{"compound": "ZrMo2B4", "space_group": "#71", "system": "(100)-oriented surface, d_slab = 7.8 Å", "method": "r2SCAN+D3(BJ)-ATM", "calculated band gap [eV]": 0.00}
{"compound": "Ga7BAs4Sb4", "space_group": "Amm2", "system": "In substituting for Ga (site 3 of 5), 1 in 14", "method": "r2SCAN", "lattice constant a [Å]": 4.112, "lattice constant b [Å]": 8.221, "lattice constant c [Å]": 23.33, "mean distance from the doped site to its 4 nearest neighbours [Å]": 2.645, "change in volume per atom [%]": 1.433}
{"compound": "Zr3O", "space_group": "#182", "system": "Cl_{O} defect, 1 in every 6 substituted", "method": "LDA", "density of states within about 0.4 eV of the Fermi level [states/eV per atom]": 0.730}
{"compound": "NbRh3", "space_group": "#221", "system": "(111)-oriented surface, d_slab = 8.9 Å", "method": "PBEsol", "surface energy [J/m²]": 2.67}
{"compound": "ordered In0.75Al0.25As0.875Sb0.125", "space_group": "#156", "system": "Ge_{As} defect (site 4 of 7), 14.3% Ge-doped", "method": "optB88-vdW", "remark": "doubtful", "net spin moment of the cell [μB]": 0.007, "largest spin moment on one atom [μB]": 0.004}
{"compound": "L12 Mn3Sb", "space_group": "Pm-3m", "system": "(111) surface, 4.3 Å film", "method": "HSE06", "net magnetic moment [μB per atom]": 3.22}
{"compound": "HgAlBSnO6", "space_group": "#146", "method": "PBEsol", "bulk modulus [GPa]": 75}
{"compound": "Cu4ZnAl", "space_group": "#12", "system": "(010)-oriented surface, d_slab = 5.2 Å", "method": "HSE06", "remark": "doubtful: it includes the strain energy of another functional's geometry", "surface energy [J/m²]": 1.44}
{"compound": "Y3RhIn2Al3", "space_group": "#189", "system": "(10-10)-oriented surface, d_slab = 12.3 Å", "method": "r2SCAN", "density of states within about 0.2 eV of the Fermi level [states/eV per atom]": 0.718}
{"compound": "TaIrRh", "space_group": "P63/mmc", "method": "HSE06", "density of states within about 0.4 eV of the Fermi level [states/eV per atom]": 0.505}
{"compound": "Ni3AgAl4", "space_group": "#123", "system": "(110)-oriented surface, d_slab = 10.2 Å", "method": "PBEsol", "work function [eV]": 4.71}
{"compound": "Mo3VS5Se3", "space_group": "#156", "system": "neutral Vac_{Mo} defect (site 1 of 3), 36 atoms per supercell", "method": "HSE06+D3(BJ)", "largest spin moment on one atom [μB]": 1.120}
{"compound": "Sm2Mo2C3", "space_group": "#12", "method": "PET-OMat-S (machine-learned potential)", "formation energy [eV per atom]": -0.32}
{"compound": "Ti2Ir3Sn2", "space_group": "#160", "system": "(11-20)-oriented surface, d_slab = 11.0 Å", "method": "PBEsol", "calculated band gap [eV]": 0.00}
{"compound": "Ti2FePtSb2", "space_group": "#122", "method": "MACE-MPA-0 (machine-learned potential)", "shear modulus (Hill average) [GPa]": 49.27, "Young's modulus (Hill average) [GPa]": 134.0, "elastic constant C11 [GPa]": 239.7, "elastic constant C12 [GPa]": 121.3, "elastic constant C13 [GPa]": 115.4, "elastic constant C33 [GPa]": 253.3}
{"compound": "Sb6S2Te7", "space_group": "#12", "system": "(110)-oriented surface, d_slab = 8.2 Å", "method": "GAM", "remark": "doubtful: it includes the strain energy of another functional's geometry", "surface energy [J/m²]": -0.01}
{"compound": "Fe4CoPt3", "space_group": "C2/m", "system": "Ag substituting for Pt (next to 4 Co and 8 Fe), 1 in 12", "method": "PBEsol", "density of states within about 0.4 eV of the Fermi level [states/eV per atom]": 0.898, "spin polarisation near the Fermi level [%]": -34.52, "net spin moment of the cell [μB]": 53.79, "largest spin moment on one atom [μB]": 2.798}
{"compound": "Ti2FePt", "space_group": "P4/mmm", "system": "Zr substituting for Ti, 1 in 16", "method": "r2SCAN", "lattice constant a [Å]": 2.881, "lattice constant c [Å]": 6.882, "mean distance from the doped site to its 13 nearest neighbours [Å]": 2.838, "change in volume per atom [%]": 1.430}
{"compound": "CaLa2Ir", "space_group": "#166", "system": "(11-20)-oriented surface, d_slab = 6.2 Å", "method": "optB88-vdW", "work function [eV]": 2.11}
{"compound": "tetragonal zirconium oxysulfide", "space_group": "#129", "method": "HSE06", "calculated widest gap near the Fermi level [eV]": 1.663, "calculated gap between filled and empty levels [eV]": 1.663}
{"compound": "Ti2PtAgAl2", "space_group": "#187", "method": "EAM (force field)", "elastic constant C44 [GPa]": 12.86, "Poisson's ratio (Hill average)": 0.381, "longitudinal speed of sound in a polycrystal [km/s]": 4.230, "transverse speed of sound in a polycrystal [km/s]": 1.857, "elastic Debye temperature [K]": 242.2}
{"compound": "Tl2CrFeF6", "space_group": "I4/mmm", "system": "neutral Fe interstitial, 30-atom cell", "method": "PBEsol", "net spin moment of the cell [μB]": 26, "largest spin moment on one atom [μB]": 3.283}
{"compound": "TiRh3", "space_group": "#221", "system": "Cu_{Ti} defect, 1 in every 8 substituted", "method": "SOGGA", "density of states within about 0.4 eV of the Fermi level [states/eV per atom]": 0.973}
{"compound": "ordered In0.8Ga0.2P0.8As0.2", "space_group": "#119", "system": "(100)-oriented surface, d_slab = 8.2 Å", "method": "HISS+SOC", "calculated smallest direct gap [eV]": 2.112}
{"compound": "CaMgLaAg", "space_group": "#99", "method": "PBEsol", "volume [Å³ per atom]": 27.5}
{"compound": "CoNiGe", "space_group": "#26", "system": "(110)-oriented surface, d_slab = 10.0 Å", "method": "HSE06", "remark": "doubtful: it includes the strain energy of another functional's geometry", "surface energy [J/m²]": 0.18}
{"compound": "corundum-type indium oxide", "space_group": "#167", "system": "Cu_{In} defect, 25% Cu-doped", "method": "HLE17", "net spin moment of the cell [μB]": 2, "largest spin moment on one atom [μB]": 0.785}
{"compound": "Sc5CuS8", "space_group": "#216", "method": "PET-MAD-S 1.6 (machine-learned potential)", "longitudinal speed of sound in a polycrystal [km/s]": 6.040, "transverse speed of sound in a polycrystal [km/s]": 2.990, "elastic Debye temperature [K]": 361.0}
{"compound": "Ti2Ag", "space_group": "#139", "system": "Li_{Ag} defect, 1 in every 9 substituted", "method": "SG4", "density of states within about 0.4 eV of the Fermi level [states/eV per atom]": 0.846}
{"compound": "LaLuO3", "space_group": "P3m1", "system": "(11-20) surface, 7.5 Å film", "method": "r2SCAN", "mean distance to the nearest neighbour [Å]": 2.190, "distance between the film's outermost nuclei [Å]": 6.002, "shortest distance between two atoms [Å]": 2.117}
{"compound": "LiInS2", "space_group": "Pna21", "system": "(100) surface, 13.8 Å film", "method": "LDA", "electron affinity [eV]": 4.49}
{"compound": "MnCoPt2Ni2", "space_group": "P2/m", "system": "(110) surface, 13.7 Å film", "method": "r2SCAN+rVV10", "net magnetic moment [μB per atom]": 1.38}